Simulation summary

At the r2SCAN+U level, rhombohedral Na3Cr4F12 [R-3] shows a mean Bader charge (Na) of 0.91 e, a mean Bader charge (Cr) of 1.73 e and a mean Bader charge (F) of -0.81 e.
At the r2SCAN+rVV10 level, tetragonal AmIF [P4/nmm] shows a mean Bader charge (Am) of 1.55 e, a mean Bader charge (I) of -0.71 e and a mean Bader charge (F) of -0.84 e.
At the r²SCAN level, cubic EuPtGe [P2_13] shows a mean Bader charge (Eu) of 1.39 e, a mean Bader charge (Pt) of -1.36 e and a mean Bader charge (Ge) of -0.03 e.
At the r2SCAN+U level, triclinic silver neptunyl(V) selenite [P-1] shows a mean Bader charge (Ag) of 0.70 e, a mean Bader charge (Np) of 2.75 e, a mean Bader charge (Se) of 2.06 e and a mean Bader charge (O) of -1.10 e.
According to r²SCAN, La2Rh5Cu5 [Pmmm] has a mean Bader charge (La) of 1.61 e, a mean Bader charge (Rh) of -0.56 e and a mean Bader charge (Cu) of -0.08 e.
At the r²SCAN level, K3BiTa2O9 [P-3m1] shows a mean Bader charge (K) of 0.84 e, a mean Bader charge (Bi) of 2.72 e, a mean Bader charge (Ta) of 3.03 e and a mean Bader charge (O) of -1.26 e.
According to r²SCAN, Cs3PbZn2F9 [P-3m1] has a mean Bader charge (Cs) of 0.91 e, a mean Bader charge (Pb) of 1.58 e, a mean Bader charge (Zn) of 1.51 e and a mean Bader charge (F) of -0.81 e.
At the r²SCAN level, orthorhombic Pd2CuAg5 [Pbam] shows a mean Bader charge (Pd) of -0.25 e, a mean Bader charge (Cu) of 0.20 e and a mean Bader charge (Ag) of 0.06 e.
At the r²SCAN level, orthorhombic Ti5Ru6Sn [Immm] shows a mean Bader charge (Ti) of 1.48 e, a mean Bader charge (Ru) of -1.29 e and a mean Bader charge (Sn) of 0.33 e.
At the r²SCAN level, monoclinic HfTi2NiPd3As4 [Pm] shows a mean Bader charge (Hf) of 1.77 e, a mean Bader charge (Ti) of 1.46 e, a mean Bader charge (Ni) of -0.10 e, a mean Bader charge (Pd) of -0.51 e and a mean Bader charge (As) of -0.77 e.
At the r²SCAN level, orthorhombic LaAu2In4 [Pnma] shows a mean Bader charge (La) of 1.44 e, a mean Bader charge (Au) of -1.23 e and a mean Bader charge (In) of 0.25 e.
At the r2SCAN+U+rVV10 level, Na3Fe2Cl8 [C2/m] shows a mean Bader charge (Na) of 0.88 e, a mean Bader charge (Fe) of 1.51 e and a mean Bader charge (Cl) of -0.71 e.
At the r²SCAN level, orthorhombic AuCrSnS3 [Cmcm] shows a mean Bader charge (Au) of -0.01 e, a mean Bader charge (Cr) of 1.42 e, a mean Bader charge (Sn) of 1.18 e and a mean Bader charge (S) of -0.86 e.
At the r²SCAN level, monoclinic ScIn3S6 [P2_1/m] shows a mean Bader charge (Sc) of 1.87 e, a mean Bader charge (In) of 1.45 e and a mean Bader charge (S) of -1.03 e.
According to r²SCAN, monoclinic Rb5Au4 [P2_1/c] has a mean Bader charge (Rb) of 0.73 e and a mean Bader charge (Au) of -0.92 e.
At the r²SCAN level, tetragonal Hf5NbSi4 [P4/m] shows a mean Bader charge (Hf) of 1.23 e, a mean Bader charge (Nb) of 0.34 e and a mean Bader charge (Si) of -1.62 e.
According to r²SCAN, In2CrZr2S6 [C2/m] has a mean Bader charge (In) of 0.75 e, a mean Bader charge (Cr) of 1.28 e, a mean Bader charge (Zr) of 2.15 e and a mean Bader charge (S) of -1.18 e.
According to r²SCAN, orthorhombic ScRuB2 [Pnma] has a mean Bader charge (Sc) of 1.62 e, a mean Bader charge (Ru) of -0.44 e and a mean Bader charge (B) of -0.59 e.
At the r2SCAN+rVV10 level, rhombohedral CsNa2LaCl6 [R3] shows a mean Bader charge (Cs) of 0.88 e, a mean Bader charge (Na) of 0.88 e, a mean Bader charge (La) of 2.12 e and a mean Bader charge (Cl) of -0.79 e.
At the r²SCAN level, orthorhombic Ti12In3Sb [Pmmm] shows a mean Bader charge (Ti) of 0.58 e, a mean Bader charge (In) of -1.71 e and a mean Bader charge (Sb) of -1.81 e.
At the r²SCAN level, orthorhombic Au2AgIn [Pmmn] shows a mean Bader charge (Au) of -0.48 e, a mean Bader charge (Ag) of 0.13 e and a mean Bader charge (In) of 0.82 e.
At the r²SCAN level, PtAu2Zn [P4mm] shows a mean Bader charge (Pt) of -0.41 e, a mean Bader charge (Au) of -0.13 e and a mean Bader charge (Zn) of 0.67 e.
At the r²SCAN level, tetragonal Mg8Au [I4/mmm] shows a mean Bader charge (Mg) of 0.53 e and a mean Bader charge (Au) of -4.27 e.
At the r²SCAN level, La3Ni3Ru [C2/m] shows a mean Bader charge (La) of 1.25 e, a mean Bader charge (Ni) of -0.90 e and a mean Bader charge (Ru) of -1.06 e.
At the r²SCAN level, hexagonal La3Rh2PdIn3 [P-62m] shows a mean Bader charge (La) of 1.40 e, a mean Bader charge (Rh) of -1.37 e, a mean Bader charge (Pd) of -1.12 e and a mean Bader charge (In) of -0.11 e.
According to r2SCAN+U, orthorhombic Ca2ZnMnO5 [Cmc2_1] has a mean Bader charge (Ca) of 1.57 e, a mean Bader charge (Zn) of 1.25 e, a mean Bader charge (Mn) of 1.94 e and a mean Bader charge (O) of -1.27 e.
According to r²SCAN, TiNiRhPt [Pmmm] has a mean Bader charge (Ti) of 1.59 e, a mean Bader charge (Ni) of -0.02 e, a mean Bader charge (Rh) of -0.56 e and a mean Bader charge (Pt) of -1.01 e.
At the r2SCAN+rVV10 level, moncheite (platinum ditelluride) shows a mean Bader charge (Pt) of -0.45 e and a mean Bader charge (Te) of 0.22 e.
At the r2SCAN+U level, monoclinic MnSn2F6 [C2/c] shows a mean Bader charge (Mn) of 1.64 e, a mean Bader charge (Sn) of 1.60 e and a mean Bader charge (F) of -0.81 e.
According to r²SCAN, SrMg6Au4 [P-6m2] has a mean Bader charge (Sr) of 1.39 e, a mean Bader charge (Mg) of 1.50 e and a mean Bader charge (Au) of -2.59 e.
At the r²SCAN level, La2HfO5 [Pnma] shows a mean Bader charge (La) of 2.15 e, a mean Bader charge (Hf) of 2.68 e and a mean Bader charge (O) of -1.39 e.
According to r2SCAN+rVV10, monoclinic CdPoAt [C2/m] has a mean Bader charge (Cd) of 0.56 e, a mean Bader charge (Po) of -0.17 e and a mean Bader charge (At) of -0.39 e.